DFT results

Compound  Symmetry  Case  measured  Theory  Remark  Result
MnP-type platinum silicide  -  +1.5% equibiaxial strain in (100)  -  optB86b-vdW  -  mean density of states in a window of roughly ±0.2 eV centred on E_F 0.243 states/eV per atom
4H-silicon carbide  P6₃mc, #186  -1.2% equibiaxial strain in (0001)  -  SCAN+rVV10  -  E_strain 6.054 meV atom⁻¹; ⟨σ_∥⟩ (tension positive) -7.953 GPa
trigonal HfTa₂W₃  P3̄m1, #164  constrained to the TiTa₂W₃ lattice  -  DFT-LDA  -  mean density of states in a window of roughly ±0.2 eV centred on E_F 0.944 states/eV per atom
SrIn5  F-43m  -  -  DFT (PBEsol)  -  softest optical mode frequency at q = 0 (negative if unstable) 33.93 cm-1
tetragonal Pt₂RhYZr₂  I4mm, #107  -  -  PET-MAD-S 1.6 (machine-learned potential)  -  cell volume per atom 19.4 A^3/atom
rhombohedral F₆NiW  R3̄, #148  -  -  DFT (PBEsol)  -  bulk modulus K 29 GPa
tetragonal CaCu₂ScTa  I4̄m2, #119  -  -  DFT (PBEsol)  -  electrical resistivity at 300 K 155.7 micro-ohm cm
In2Ga2SSe3  Cm  -  -  DFT-LDA  -  directionally averaged hole effective mass (harmonic mean) 0.162 m₀; G_VRH 17.89 GPa; Young's modulus (Voigt–Reuss–Hill average) 45.09 GPa; ν (Hill average) 0.260
orthorhombic Al₇GaN₈  Cmmm, #65  +1% equibiaxial strain in (001)  -  PET-OMat-S (machine-learned potential)  -  E_strain 3.315 meV atom⁻¹; ⟨σ_∥⟩ (tension positive) 6.141 GPa
trigonal As₂LaPt₂Sr  P3̄m1, #164  -  -  DFT-LDA  doubtful: it includes the strain energy of another functional's geometry  formation energy from the elements -1.15 eV/atom
MgAg2SiSe4  I-42m  -  -  DFT (PBEsol)  -  mean density of states in a window of roughly ±0.2 eV centred on E_F 0.040 states/eV per atom
triclinic Cu₂S₃SeSiSr  P1, #1  +0.8% equibiaxial strain in (001)  -  r2SCAN meta-GGA  -  lattice constant a 6.007 Å; unit cell dimension b 6.041 Å; unit cell dimension c 6.183 Å; mass density 4.032 g/cm3; nearest-neighbor distance averaged over all atoms 2.304 Å; min. Se–1NN distance 2.284 Å
tetragonal As₂Ga₄PSb  I4̄, #82  uniaxial [110] strain of -2%  -  HSE06 hybrid DFT  -  average transverse strain 0.438 %
orthorhombic indium monoselenide  Pnnm, #58  -  InSe (γ, R3m): band gap = 1.26 eV (single crystal, 300 K, direct)  DFT (PBEsol)  doubtful: it relaxed to a cell whose proportions differ from the given one's by over 8%  calculated energy gap 0.20 eV
tetragonal AlAu₄Mg₃  P4/mmm, #123  -  -  r2SCAN meta-GGA  -  ab-plane electron-phonon resistivity at 300 K 8.486 micro-ohm cm; phonon-limited resistivity along the c axis at 300 K 10.88 micro-ohm cm; e-ph coupling constant 0.542; electron mean free path at 300 K 11.58 nm
monoclinic Mg₂O₈Sn₃  C2/m, #12  -  -  r2SCAN+D3(BJ)-ATM  doubtful: it includes the strain energy of another functional's geometry  formation energy from the elements -2.16 eV/atom